We ran r2SCAN meta-GGA on Y2NS in P63/mmc and found that its ρ<sub>calc</sub> is 5.205 g cm⁻³, its average nearest-neighbour interatomic distance is 2.542 angstrom, its unit-cell parameter a is 3.608 angstrom, its c lattice constant is 12.67 angstrom and its average nearest-neighbor distance at the 3-coordinate Y site is 2.456 angstrom.
We ran r2SCAN meta-GGA on orthorhombic AgInGa<sub>2</sub> in Pmm2 and found that its ρ<sub>calc</sub> is 7.750 g cm⁻³, its average nearest-neighbour interatomic distance is 2.891 angstrom, its unit-cell parameter a is 2.999 angstrom, its b lattice parameter is 4.029 angstrom, its c lattice constant is 6.422 angstrom and its mean distance between the Ga site and its first-shell neighbors is 3.067 angstrom.
We ran r2SCAN meta-GGA on tetragonal CaCdF<sub>4</sub> in P4/mmm ((1+1) SL) and found that its ρ<sub>calc</sub> is 4.778 g cm⁻³, its average nearest-neighbour interatomic distance is 2.343 angstrom, its unit-cell parameter a is 3.829 angstrom, its c lattice constant is 5.416 angstrom, its mean interatomic distance between calcium and its 8 nearest neighbouring atoms is 2.347 angstrom and its mean interatomic distance between cadmium and its 8 nearest neighbouring atoms is 2.342 angstrom.
We ran r2SCAN meta-GGA on tetragonal CaTiAu<sub>2</sub>Ge in I-4m2 and found that its ρ<sub>calc</sub> is 9.144 g cm⁻³, its average nearest-neighbour interatomic distance is 2.807 angstrom, its unit-cell parameter a is 3.840 angstrom, its c lattice constant is 13.66 angstrom and its average nearest-neighbor distance at the 5-coordinate Au site is 2.788 angstrom.
We ran r2SCAN meta-GGA on orthorhombic Sb<sub>2</sub>ZrO<sub>5</sub> in Cmc2<sub>1</sub> and found that its ρ<sub>calc</sub> is 5.616 g cm⁻³, its average nearest-neighbour interatomic distance is 1.998 angstrom, its unit-cell parameter a is 18.26 angstrom, its b lattice parameter is 5.021 angstrom, its c lattice constant is 5.350 angstrom and its average nearest-neighbor distance at the 6-coordinate Sb site is 2.469 angstrom.
We ran rev-vdW-DF2 on monoclinic TlHSe in Pm and found that its ρ<sub>calc</sub> is 6.653 g cm⁻³, its average nearest-neighbour interatomic distance is 2.102 angstrom, its unit-cell parameter a is 4.042 angstrom, its b lattice parameter is 4.532 angstrom, its c lattice constant is 4.114 angstrom and its β (conventional cell) is 109.6 °.
We ran r2SCAN meta-GGA on trigonal SrLaAg<sub>2</sub>Bi<sub>2</sub> in P-3m1 and found that its ρ<sub>calc</sub> is 8.080 g cm⁻³, its average nearest-neighbour interatomic distance is 3.036 angstrom, its unit-cell parameter a is 4.871 angstrom, its c lattice constant is 8.603 angstrom and its average nearest-neighbor distance at the 3-coordinate Bi site is 2.837 angstrom.
When Ca3Mg3Ga2 in P-62m is calculated with r2SCAN meta-GGA, the ρ<sub>calc</sub> is 2.577 g cm⁻³, the average nearest-neighbour interatomic distance is 3.069 angstrom, the unit-cell parameter a is 7.822 angstrom, the c lattice constant is 4.045 angstrom and the average nearest-neighbor distance at the 9-coordinate Ga site is 3.088 angstrom.
When orthorhombic CdSiAsN in I2<sub>1</sub>2<sub>1</sub>2<sub>1</sub> is calculated with DFT (PBEsol), the ρ<sub>calc</sub> is 5.527 g cm⁻³, the average nearest-neighbour interatomic distance is 2.090 angstrom, the unit-cell parameter a is 5.159 angstrom, the b lattice parameter is 5.752 angstrom, the c lattice constant is 9.292 angstrom and the mean interatomic distance between arsenic and its 4 nearest neighbouring atoms is 2.445 angstrom.
When rhombohedral NaFeS<sub>3</sub> in R-3 is calculated with DFT (PBEsol), the ρ<sub>calc</sub> is 3.130 g cm⁻³, the average nearest-neighbour interatomic distance is 2.330 angstrom, the unit-cell parameter a is 5.928 angstrom, the c lattice constant is 18.31 angstrom and the average nearest-neighbor distance at the 2-coordinate S site is 2.196 angstrom.
When trigonal Ti<sub>3</sub>WAl<sub>2</sub> in P-3m1 is calculated with r2SCAN meta-GGA, the ρ<sub>calc</sub> is 6.625 g cm⁻³, the average nearest-neighbour interatomic distance is 2.688 angstrom, the unit-cell parameter a is 4.476 angstrom, the c lattice constant is 5.509 angstrom and the average nearest-neighbor distance at the 14-coordinate W site is 2.897 angstrom.
When monoclinic HfPt<sub>4</sub>S<sub>10</sub> in C2/m is calculated with r²SCAN+rVV10, the ρ<sub>calc</sub> is 7.080 g cm⁻³, the average nearest-neighbour interatomic distance is 2.404 angstrom, the unit-cell parameter a is 21.07 angstrom, the b lattice parameter is 3.562 angstrom, the c lattice constant is 8.314 angstrom and the β (conventional cell) is 105.9 °.
We ran r2SCAN meta-GGA on orthorhombic SrAgSn in Imm2 and found that its ρ<sub>calc</sub> is 6.379 g cm⁻³, its average nearest-neighbour interatomic distance is 3.034 angstrom, its unit-cell parameter a is 4.946 angstrom, its b lattice parameter is 7.760 angstrom, its c lattice constant is 8.525 angstrom and its average nearest-neighbor distance at the 4-coordinate Sn site is 2.937 angstrom.
We ran r2SCAN meta-GGA on orthorhombic MgZn<sub>3</sub>STe<sub>2</sub>Se in Pmm2 and found that its ρ<sub>calc</sub> is 4.736 g cm⁻³, its average nearest-neighbour interatomic distance is 2.488 angstrom, its unit-cell parameter a is 4.189 angstrom, its b lattice parameter is 8.365 angstrom, its c lattice constant is 5.870 angstrom and its mean interatomic distance between selenium and its 4 nearest neighbouring atoms is 2.540 angstrom.
We ran r2SCAN meta-GGA on orthorhombic TaTi<sub>3</sub>Mo<sub>4</sub> in Pmmm and found that its ρ<sub>calc</sub> is 9.219 g cm⁻³, its average nearest-neighbour interatomic distance is 2.716 angstrom, its unit-cell parameter a is 3.177 angstrom, its b lattice parameter is 4.515 angstrom, its c lattice constant is 8.894 angstrom and its mean distance between the Ti site and its first-shell neighbors is 2.885 angstrom.
When unstrained Cu2O (cubic, Pn-3m) is measured, the density is 6 g/cm³. When cubic dicopper oxide in Pn-3m (biaxially strained by +1% in the (110) plane) is calculated with r2SCAN meta-GGA, the ρ<sub>calc</sub> is 6.198 g cm⁻³, the average nearest-neighbour interatomic distance is 1.840 angstrom, the minimum distance from O to its nearest neighbors is 1.839 angstrom, the maximum distance from O to its first-shell neighbors is 1.841 angstrom and the relative change in the (110) interplanar spacing is -1.800 %.
We ran r2SCAN meta-GGA on trigonal Ge<sub>3</sub>Sn<sub>3</sub>S<sub>2</sub>Se<sub>4</sub> in P-3m1 and found that its ρ<sub>calc</sub> is 5.566 g cm⁻³, its average nearest-neighbour interatomic distance is 2.858 angstrom, its unit-cell parameter a is 4.049 angstrom, its c lattice constant is 20.04 angstrom and its average nearest-neighbor distance at the 6-coordinate Ge site is 2.783 angstrom.
When NiAl2 in Cmcm is calculated with r2SCAN meta-GGA, the ρ<sub>calc</sub> is 4.770 g cm⁻³, the average nearest-neighbour interatomic distance is 2.518 angstrom, the unit-cell parameter a is 3.512 angstrom, the b lattice parameter is 11.53 angstrom, the c lattice constant is 3.874 angstrom and the average nearest-neighbor distance at the 12-coordinate Ni site is 2.654 angstrom.
When rhombohedral ScAgTe<sub>2</sub> in R3m is calculated with HSE06+D3, the ρ<sub>calc</sub> is 5.902 g cm⁻³, the average nearest-neighbour interatomic distance is 2.781 angstrom, the unit-cell parameter a is 4.220 angstrom, the c lattice constant is 22.33 angstrom and the shortest distance between silver and a neighbouring atom is 2.692 angstrom.
When Al5Bi3Se3 in Pmm2 is calculated with HSE06 hybrid DFT, the ρ<sub>calc</sub> is 5.009 g cm⁻³, the average nearest-neighbour interatomic distance is 2.496 angstrom, the unit-cell parameter a is 4.234 angstrom, the b lattice parameter is 12.69 angstrom, the c lattice constant is 6.164 angstrom and the mean interatomic distance between bismuth and its 4 nearest neighbouring atoms is 2.713 angstrom.
When rhombohedral Ca<sub>2</sub>SbBr in R-3m is calculated with r2SCAN meta-GGA, the ρ<sub>calc</sub> is 3.638 g cm⁻³, the average nearest-neighbour interatomic distance is 3.130 angstrom, the unit-cell parameter a is 4.568 angstrom, the c lattice constant is 21.36 angstrom and the average nearest-neighbor distance at the 6-coordinate Ca site is 3.186 angstrom.
We ran r2SCAN meta-GGA on tetragonal In<sub>2</sub>Ga<sub>2</sub>BN<sub>5</sub> in I-4m2 and found that its ρ<sub>calc</sub> is 6.433 g cm⁻³, its average nearest-neighbour interatomic distance is 1.915 angstrom, its unit-cell parameter a is 3.141 angstrom, its c lattice constant is 23.55 angstrom and its mean distance between the N site and its first-shell neighbors is 1.935 angstrom.
When orthorhombic TiNbSi<sub>4</sub>C<sub>6</sub> in Pmm2 is calculated with r2SCAN meta-GGA, the ρ<sub>calc</sub> is 3.938 g cm⁻³, the average nearest-neighbour interatomic distance is 1.931 angstrom, the unit-cell parameter a is 3.155 angstrom, the b lattice parameter is 3.163 angstrom, the c lattice constant is 13.74 angstrom and the average nearest-neighbor distance at the 4-coordinate Nb site is 2.055 angstrom.
When rhombohedral Rb<sub>3</sub>YBr<sub>6</sub> in R-3 is calculated with r2SCAN meta-GGA, the ρ<sub>calc</sub> is 3.320 g cm⁻³, the average nearest-neighbour interatomic distance is 2.990 angstrom, the unit-cell parameter a is 8.547 angstrom, the c lattice constant is 19.56 angstrom and the average nearest-neighbor distance at the 6-coordinate Y site is 2.802 angstrom.